Calculated properties

| Formula | Space group | Functional | Result |
|---|---|---|---|
| NaLa(CO₃)₂ | Pmc2₁ | DFT (r2SCAN) | band-gap shift per unit pressure 68.3 meV/GPa; theoretical hydrostatic deformation potential of the gap (dE_g/dlnV) -5.18 eV; theoretical logarithmic volume derivative of the minimum direct bandgap -5.31 eV; hydrostatic bulk modulus 75.9 GPa |
| SrAsF5 | Pbcm | DFT (r2SCAN) | band-gap shift per unit pressure 20.1 meV/GPa; theoretical hydrostatic deformation potential of the gap (dE_g/dlnV) -0.82 eV; theoretical logarithmic volume derivative of the minimum direct bandgap -0.55 eV; hydrostatic bulk modulus 40.8 GPa |
| MnNb₃(PO₄)₆ | P1 | r²SCAN+U | band-gap shift per unit pressure -7.4 meV/GPa; theoretical hydrostatic deformation potential of the gap (dE_g/dlnV) 0.46 eV; theoretical logarithmic volume derivative of the minimum direct bandgap 0.38 eV; fractional change in magnetic moment per fractional change in volume 0.00; hydrostatic bulk modulus 61.8 GPa |
| Ca₂CoWO₆ | P2₁/c | r²SCAN+U | band-gap shift per unit pressure -20.7 meV/GPa; theoretical hydrostatic deformation potential of the gap (dE_g/dlnV) 3.22 eV; theoretical logarithmic volume derivative of the minimum direct bandgap 2.75 eV; fractional change in magnetic moment per fractional change in volume 0.02; hydrostatic bulk modulus 156 GPa |
| BeSO₄ | I4̄ | DFT (r2SCAN) | band-gap shift per unit pressure 80.7 meV/GPa; theoretical hydrostatic deformation potential of the gap (dE_g/dlnV) -2.70 eV; theoretical logarithmic volume derivative of the minimum direct bandgap -5.11 eV; hydrostatic bulk modulus 33.4 GPa |
| Ag₂IrF₆ | C2/m | DFT (r2SCAN) | band-gap shift per unit pressure -39.4 meV/GPa; theoretical hydrostatic deformation potential of the gap (dE_g/dlnV) 2.27 eV; theoretical logarithmic volume derivative of the minimum direct bandgap 1.96 eV; fractional change in magnetic moment per fractional change in volume 0.08; hydrostatic bulk modulus 57.7 GPa |
| Mn₂SnF₈ | C2/m | r²SCAN+U | band-gap shift per unit pressure 6.2 meV/GPa; theoretical hydrostatic deformation potential of the gap (dE_g/dlnV) -0.32 eV; theoretical logarithmic volume derivative of the minimum direct bandgap -0.36 eV; fractional change in magnetic moment per fractional change in volume 0.01; hydrostatic bulk modulus 50.7 GPa |
| Sr₂BiIrO₆ | R3̄ | DFT (r2SCAN) | band-gap shift per unit pressure 3.5 meV/GPa; theoretical hydrostatic deformation potential of the gap (dE_g/dlnV) -0.46 eV; theoretical logarithmic volume derivative of the minimum direct bandgap -0.90 eV; fractional change in magnetic moment per fractional change in volume 0.61; hydrostatic bulk modulus 131 GPa |
| Mg₂HfPt | F4̄3m | DFT (r2SCAN) | band-gap shift per unit pressure 18.8 meV/GPa; theoretical hydrostatic deformation potential of the gap (dE_g/dlnV) -2.17 eV; theoretical logarithmic volume derivative of the minimum direct bandgap -1.42 eV; hydrostatic bulk modulus 115 GPa |
| Cs₃AuCl₂ | Immm | r²SCAN+rVV10 | band-gap shift per unit pressure -73.3 meV/GPa; theoretical hydrostatic deformation potential of the gap (dE_g/dlnV) 1.06 eV; theoretical logarithmic volume derivative of the minimum direct bandgap 1.06 eV; hydrostatic bulk modulus 14.5 GPa |
| Sr₂B₂S₅ | P1 | r²SCAN+rVV10 | band-gap shift per unit pressure -126 meV/GPa; theoretical hydrostatic deformation potential of the gap (dE_g/dlnV) 2.69 eV; theoretical logarithmic volume derivative of the minimum direct bandgap 1.47 eV; hydrostatic bulk modulus 21.3 GPa |
| La₂ZnMnO₆ | C2/m | r²SCAN+U | band-gap shift per unit pressure 19.8 meV/GPa; theoretical hydrostatic deformation potential of the gap (dE_g/dlnV) -3.39 eV; theoretical logarithmic volume derivative of the minimum direct bandgap -2.96 eV; fractional change in magnetic moment per fractional change in volume 0.40; hydrostatic bulk modulus 171 GPa |